crystal & case & functional & remark & result \\
\hline
outward diffusion of C at the Al-terminated θ-CuAl2(001) surface & 1.4 C atoms/nm², from its most stable site 2.15 to 4.3 Å deep to that up to 2.15 Å deep & rev-vdW-DF2 & not checked against measurements & overall activation energy (no ZPE) 0.55 eV; zero-point energy correction to the barrier -0.03 eV; frequency factor at 300 °C 7.2e+12 s⁻¹ \\
amorphous Al2O3 with 7.2 OH per nm² & reaction O-H* + GeCl4 → O-GeCl3* + HCl, 1.11 nm² cell & rev-vdW-DF2//r2SCAN+rVV10 & r2SCAN+rVV10 missed its lab check on barriers; one patch of a glass that a learned potential made; the slab has a lower form & ΔE‡ relative to the separated reactants -0.52 eV \\